Calculated properties

With transition-state theory on r2SCAN+rVV10, we obtain for a single Co adatom on Cu(111) with a quarter monolayer of S (remark: not checked against measurements; the added element's arrangement is assumed) a surface-diffusion hop rate per path, lowest-barrier direction, 25 °C of 23000 s⁻¹, a surface-diffusion hop rate per path, lowest-barrier direction, 100 °C of 1.1e+06 s⁻¹, a surface-diffusion hop rate per path, lowest-barrier direction, 250 °C of 8.7e+07 s⁻¹ and a surface-diffusion hop rate per path, lowest-barrier direction, 400 °C of 9.9e+08 s⁻¹.